Calculated properties

| compound | system | theory | remark | result |
|---|---|---|---|---|
| Si-terminated Mo₃Si(110) with one Mo atom 4.1 Å below the surface replaced by Rh | - | RPBE on rescaled rev-vdW-DF2 geometries | the same calculation in rev-vdW-DF2 missed its lab check on pure metals | substitution energy (Rh taken from solid Rh, Mo returned to solid Mo) 0.56 eV |
| Al/Co-terminated (110) face of CoAl with one iridium atom substituted at a top-layer aluminum site | - | BEEF-vdW on rescaled rev-vdW-DF2 geometries | the same calculation in rev-vdW-DF2 missed its lab check on pure metals | substitution energy (Ir taken from solid Ir, Al returned to solid Al) 1.61 eV; segregation energy (from the like site 4.1 Å deep, negative if this site is favored) -0.69 eV |
| B in place of one Ti atom 5.1 Å below the Si/Ti-terminated TiSi(210) surface | axes b < c < a, B relaxes off the site | r2SCAN+rVV10 on rescaled rev-vdW-DF2 geometries | the same calculation in rev-vdW-DF2 missed its lab check on pure metals | substitution energy (B taken from gaseous BH3 minus 3/2 H2, Ti returned to solid Ti) 3.07 eV |
| one arsenic atom incorporated on the titanium sublattice of Ti₅Si₃ at 5.1 Å below the Si/Ti-terminated (0001) face | As does not stay on-site when relaxed | RPBE on rescaled rev-vdW-DF2 geometries | the same calculation in rev-vdW-DF2 missed its lab check on pure metals | substitution energy (As taken from gaseous AsH3 minus 3/2 H2, Ti returned to solid Ti) 1.49 eV |
| Zr in place of one Al atom in the top plane of the Al/Ru-terminated RuAl(110) surface | - | rev-vdW-DF2 | this method missed its lab check on pure metals | substitution energy (Zr taken from solid Zr, Al returned to solid Al) -0.51 eV; segregation energy (from the like site 4.2 Å deep, negative if this site is favored) -0.41 eV |
| S in place of one Ti atom 2.2 Å below the TiN(100) surface | S relaxes off the site | r2SCAN+rVV10 on rescaled rev-vdW-DF2 geometries | the same calculation in rev-vdW-DF2 missed its lab check on pure metals; run without spin, though it may be magnetic; metastable, as the impurity lies over 1 eV lower away from the site | substitution energy (S taken from gaseous H2S minus H2, Ti returned to solid Ti) 7.97 eV; segregation energy (from the like site 4.2 Å deep, negative if this site is favored) 0.18 eV |
| substitutional Au on the Ru site in amorphous Ru₇₀Ta₃₀ | averaged over the different sites | RPBE on r2SCAN geometries | not checked against measurements; a learned potential made the glass | substitution energy (against bulk Au and bulk Ru) 0.79 eV |
| H substituting for one Si atom at a depth of 4.4 Å in Si-terminated tetragonal MoSi₂(112) | vacancy formation included, H at the side of the vacancy | RPBE on rescaled rev-vdW-DF2 geometries | the same calculation in rev-vdW-DF2 missed its lab check on pure metals | substitution energy (H taken from gaseous ½ H2, Si returned to solid Si) 2.44 eV |
| substitutional Ti on the Ta site in amorphous Ta₄₀W₃₅Si₂₅ | averaged over the different sites | RPBE on r2SCAN geometries | not checked against measurements; a learned potential made the glass; only 2 sites gave a value | substitution energy (against bulk Ti and bulk Ta) -0.42 eV |
| S-substituted Ti(0001) (one host atom replaced in the top layer) | - | r2SCAN+rVV10 on rescaled rev-vdW-DF2 geometries | the same calculation in rev-vdW-DF2 missed its lab check on pure metals; magnetic, but relaxed without spin | substitution energy (S taken from gaseous H2S minus H2, Ti returned to solid Ti) -3.04 eV; segregation energy (from the like site 4.5 Å deep, negative if this site is favored) -1.69 eV |
| substitutional Ti on the Ir site in amorphous Ir₄₅Ta₅₅ | averaged over the different sites | RPBE on r2SCAN geometries | not checked against measurements; a learned potential made the glass; only 2 sites gave a value | substitution energy (against bulk Ti and bulk Ir) 0.40 eV |
| Nb in place of one Ni atom 3.8 Å below the Ni-terminated δ-Ni2Si(100) surface | axes b < a < c | r2SCAN+rVV10 on rescaled rev-vdW-DF2 geometries | the same calculation in rev-vdW-DF2 missed its lab check on pure metals; the clean slab may be magnetic; a whole plane shifted sideways, so it may depend on the slab's size | substitution energy (Nb taken from solid Nb, Ni returned to ferromagnetic solid Ni) 1.36 eV |